Q: What does r²SCAN give for magnesium zirconate (space group No. 148)?
A: The volume is 11.6 Å³/atom.

Q: What does GGA-PBEsol give for Rh5Co (space group P4/mmm)?
A: The lattice constant a is 2.660 Å, the lattice constant c is 11.06 Å, the density is 12.17 g/cm³ and the mean distance to the nearest neighbour is 2.608 Å.

Task: estimate the GLLB-SC result for BaSrZrTiO6 (space group F-43m) (+3% uniaxial strain along [001]).
Answer: mean electron effective mass 0.83 m_e

Task: estimate the PET-MAD-S 1.6 (machine-learned potential) result for Ge$_{2}$BiSbSe$_{6}$ (space group No. 8).
Answer: bulk modulus 40 GPa

Q: What does LDA give for antiperovskite Ti$_{3}$InN ([001] axis strained uniaxially by -2.4%)?
A: The energy relative to the unstrained cell is 2.001 meV/atom and the uniaxial stress, positive in tension is -2.882 GPa.

Q: What does SevenNet-l3i5 (machine-learned potential) give for Nb$_{2}$WMoCo$_{8}$ (space group No. 156)?
A: The bulk modulus is 244 GPa.

Task: estimate the GGA-PBEsol result for SrTl$_{2}$P$_{2}$ (space group No. 194).
Answer: shear modulus (Hill average) 28.91 GPa, Young's modulus (Hill average) 72.15 GPa, elastic constant C11 89.76 GPa, elastic constant C12 25.54 GPa, elastic constant C13 27.98 GPa and elastic constant C33 86.26 GPa

Q: What does HSE06+D3 give for SeBr$_{3}$ (space group No. 8) (under 3 GPa)?
A: The longest distance from Br to its first shell of neighbours is 2.684 Å and the change in volume is -19.90 %.